crystal; system; method; molybdenum Bader net charge at a total defect charge of +3 [e]
tellurobismuthite (bismuth telluride); interstitial Mo (Mo_{i}); r2SCAN+rVV10; 0.91